Calculated properties

Formula	Space group	System	Method	Remark	Result
gaseous Fe(dmbd)⁻	-	sextet, anion of: (2,3-dimethylbutadiene)iron	PBE0-D3(BJ)//ωB97X-D3(BJ)	the quartet is spin-contaminated, so the true gap may differ much; a ground state's spin is unsure; the ion may have a lower form	electronic spin-state splitting E$_{quartet}$ − E$_{sextet}$ 0.10 eV
reaction AlI* → Al* + I* on Al-terminated γ-TiAl(110)	-	-	r2SCAN+rVV10//rev-vdW-DF2	this method puts whole depositions too far uphill; the slab's lower magnetic state isn't used	ΔE$_{rxn}$ (species adsorbed separately) 0.89 eV
the reaction CCCHCO* → CCHCC* + O* on Cu(111)	-	-	optB88-vdW//rev-vdW-DF2	the same calculation in rev-vdW-DF2 missed its lab check	activation energy from the adsorbed reactant 1.88 eV
tetragonal (P4mm) PbTiO$_3$(001) sandwiched between short-circuited Pt(001) electrodes	-	17 cation planes thick, ending in PbO, fcc Pt strained to fit the film, abrupt single-domain model, with Sr in place of all the outermost cations at its top interface, polarized away from the top interface	TASK on r2SCAN+rVV10 geometries	not checked against measurements	out-of-plane E-field in the film (negative if depolarizing) -2.7 MV/cm
bare TiN(100) surface	-	reaction RuCp2 → C10H9Ru* + H* (by C-H scission, on the surface's metal atoms; RuCp2 = bis(cyclopentadienyl)ruthenium) at a full inhibitor layer of trimethoxy(propyl)silane (bound by Si(nPr)(OMe)3 → SiC5H13O2* + CH3O*; 1.7 per nm²), less one molecule per cell,, 1.78 nm² slab cell, gas phase at 10 Pa	transition-state theory on rev-vdW-DF2//r2SCAN+rVV10	not checked against measurements; assumes that the H is carried off; from a constrained structure, not a true saddle; other bonds change too; with estimated vibrations	log10 of the net turnover frequency in s⁻¹ at 150 °C, neglecting competing reactions 0.7; log10 of the net turnover frequency in s⁻¹ at 250 °C, neglecting competing reactions 0.8; log10 of the net turnover frequency in s⁻¹ at 350 °C, neglecting competing reactions 0.9
hexagonal SnNb$_3$S$_6$	No. 193	-	DFT-r2SCAN	-	a-axis lattice constant 5.825 angstrom; c-axis length 14.491 angstrom
gas-phase reaction In(OtBu)3 + H2O → In(OH)(OtBu)2 + tBuOH	-	-	transition-state theory on r2SCAN-D4//PBE0-D3(BJ)	not checked against measurements; the saddle lies below the separated products; the reactants first form a complex; the barrier from the reactants' complex may be much higher; at the collision or kT/h limit	log10 of the pseudo-first-order rate constant in s⁻¹ at 100 Pa of co-reactant and 300 °C 6.9; log10 of the pseudo-first-order rate constant in s⁻¹ at 100 Pa of co-reactant and 400 °C 6.9
free pair of neutral magnesium and zirconium atoms	-	lowest-energy state found, separate α and β spatial orbitals	scalar-relativistic PBE0	unlike r2SCAN's	2M_S at R = 1.5 Å 0.00